Simulation summary

MS-B86bl gives the (100) surface of CaRuCoSi2 (space group I-4m2) (10.0 Å film) a calculated band gap of 0.00 eV.
HSE06 predicts that ScAu2Si (space group Cmcm) has a calculated band gap of 0.00 eV.
r2SCAN+rVV10 gives the Ba2SnBi2 (100) surface (space group Cmc21) (9.4 Å film) a calculated band gap of 0.58 eV.
PBEsol+DMFT predicts that the Co5Ga4Al (101) surface (space group P4/mmm) (5.6 Å film) has a calculated band gap of 0.00 eV.
HSE03 gives the CuAlSTe (010) surface (space group Cc) (7.9 Å film) a calculated band gap of 2.14 eV.
HSE06 predicts that the TaRhCoZn (110) surface (space group F-43m) (8.5 Å film) has a calculated band gap of 0.00 eV.
HSE06 gives the VMo (001) surface (space group P4/nmm) (12.2 Å film) a calculated band gap of 0.00 eV.
r2SCAN+SOC predicts that the (111) surface of Sc2Ir6B (space group Fm-3m) (18.4 Å film) has a calculated band gap of 0.00 eV.
HSE06 gives Bi2As2Se3O4 (space group Amm2) a calculated band gap of 0.63 eV.
vdW-DF-cx gives PtSe (space group R-3m) a calculated band gap of 0.00 eV.
HISS predicts that the (010) facet of TaAs2 (tantalum diarsenide) (space group C2/m) (10.1 Å film) has a calculated band gap of 0.00 eV.
HSE06 predicts that the Pd5Au (100) surface (space group C2/m) (4.5 Å film) has a calculated band gap of 0.00 eV.
PBE0@PBE gives the BaSrZr2O6 (100) surface (space group I-42m) (5.8 Å film) a calculated band gap of 5.81 eV.
r2SCAN predicts that FeCoB2 (space group Pmc21) has a calculated band gap of 0.00 eV.
HISS predicts that the YbZn2As2 (11-20) surface (space group P-3m1) (4.1 Å film) has a calculated band gap of 2.18 eV.
PBEsol gives spinel manganese gallium oxide (remark: not the ground state) a calculated band gap of 0.40 eV.